Simulation summary

formula, space group, functional, remark, energy of mixing from Ga2PAs and Al2PAs in the P3m1 structure [meV/atom]
Al5GaP3As3, No. 157, LDA, doubtful: it includes the strain energy of another functional's geometry, 5.067
Al2Ga4P3As3, No. 8, LDA, doubtful: it includes the strain energy of another functional's geometry, 2.686